Simulation summary

At the r2SCAN level, Li4IrO4 [I4/m] (remark: not the ground state; doubtful) shows an effective mass of electrons of 5.07 m_0.